Calculated properties

| compound | space group | system | method | result |
|---|---|---|---|---|
| cubic HfNb3N4 | No. 221 | - | SevenNet-l3i5 (machine-learned potential) | V/N 11.2 Å³/atom |
| orthorhombic Ca3SnH2 | No. 63 | neutral missing Sn atom, 24-atom cell | PBEsol | mean outward NN displacement Δr around the defect 0.029 Å; max. displacement of host atoms 0.154 Å |
| GaSe (gallium selenide) | - | two-dimensional crystal | HSE06@PBE | theoretical bandgap energy 2.66 eV |
| tetragonal scheelite bismuth vanadate | No. 88 | Cl substituting for O, 6.25% Cl | r2SCAN | lattice constant a 5.266 Å; lattice constant c 11.87 Å; average nearest-neighbor distance at the doped site 2.343 Å; volume change per atom 7.946 % |